Calculated properties

(0001) SnBr₂ surface [P6₃/m, No. 176], 8.8 Å film / DFT (LDA) / electron affinity: 3.80 eV
Na3AuO2 [P42/mnm], (100) surface, 9.7 Å film / DFT-PBEsol / electron affinity: 2.03 eV
In₄S₂Se₃Te [Pm, No. 6], 2D sheet, 1 layer / r2SCAN+D3(BJ) (remark: doubtful) / electron affinity: 5.56 eV
Li₂UBr₆ [P-31c, No. 163], 2D sheet, 2 layers / r2SCAN+D3(BJ) (remark: not the ground state) / electron affinity: 5.19 eV
ReSeTe, sheet / DFT-PBEsol / electron affinity: 3.81 eV
HgTeCl [P-1, No. 2], 2D sheet, 1 layer / r2SCAN+D3(BJ) / electron affinity: 4.01 eV
Cd2SnO4 [C2/m], (110) surface, 12.5 Å film / DFT-PBEsol / electron affinity: 5.66 eV
BaFeTeO6 [P312], (11-20) surface, 5.1 Å film / hybrid DFT (HSE06) / electron affinity: 4.81 eV
(010) KAuSe surface [Cmcm, No. 63], 8.1 Å film / DFT (r2SCAN) / electron affinity: 2.30 eV
(010) KAuCdS₂ surface [P2/c, No. 13], 21.4 Å film / HISS / electron affinity: 2.37 eV
(010) MnTiVS₄ surface [Cm, No. 8], 6.5 Å film / DFT (r2SCAN) (remark: doubtful) / electron affinity: 4.61 eV
Ga₄AlN₂P₃, (11-20)-oriented slab, about 7 Å thick (on the ordered crystal's own axes), with As for the outermost P / DFT (r2SCAN) / electron affinity: 4.07 eV
(110) KNa₂P surface [Fm-3m, No. 225], 5.1 Å film / HSE12s / electron affinity: 1.87 eV
InGa2AlO6 [R-3], (11-20) surface, 10.3 Å film / PBEsol+D3 / electron affinity: 5.11 eV
(100) GaAlSb₂ surface [Pmn2₁, No. 31], 8.7 Å film / MS1 / electron affinity: 3.81 eV
ZrSn₄S₂Se₈ [Cm, No. 8], 2D sheet, 1 layer / optB88-vdW / electron affinity: 5.77 eV